Computed values

## HfZrO4 (space group P21), (100) surface, 10.2 Å film
GGA-PBEsol results
remark: doubtful: it includes the strain energy of another functional's geometry
E_surf: 1.66 J/m^2